At the DFT-HSE06 level, silicon-site hafnium complexed with silicon-site carbon in β-Si3N4 (charge -3, spin 1/2, about C1 symmetry, nucleus: N with 1 C at 1.42 Å and 2 Si at 1.70 to 1.72 Å, 1.42 Å from the atom with the most spin) shows a ¹⁴N HFC principal value Aii (lowest in magnitude) of 2.31 MHz, a ¹⁴N HFC principal value Aii (second largest in magnitude) of 2.66 MHz, an A(¹⁴N) principal value (largest in magnitude) of 9.36 MHz and a part of the ¹⁴N hyperfine constant a_iso due to core-electron spin polarization of -1.38 MHz.